Calculated properties

Mn$_{In}$ in bixbyite indium oxide (charge +1, spin 3/2, on the In site with 6 O at a mean 2.18 Å, about S6 symmetry, nucleus: In with 6 O at 2.12 to 2.28 Å, 3.31 Å from the atom with the most spin, mean of 6 alike) was studied in hybrid DFT (HSE06) (remark: the isotropic part lacks core polarization), where its ¹¹⁵In isotropic hyperfine constant equals 31.8 MHz and its anisotropic ¹¹⁵In hyperfine interaction constant b (A∥ = a + 2b) equals 1.51 MHz.
Within PBEsol on HSE06 geometries, the W$_{In}$-V$_{In}$ associate in IGZO (InGaZnO$_{4}$) (P2/m, No. 10) (Ga and Zn ordered in rows, charge +2, spin 1, on the In site with 6 O at a mean 2.19 Å and the In site with 6 O at a mean 2.19 Å, about C2 symmetry, nucleus: In with 6 O at 2.11 to 2.22 Å, 2.22 Å from the atom with the most spin, mean of 2 alike) (remark: the isotropic part lacks core polarization) is found to have a ¹¹⁵In isotropic hyperfine constant of -53.7 MHz and an anisotropic ¹¹⁵In hyperfine interaction constant b (A∥ = a + 2b) of -0.54 MHz.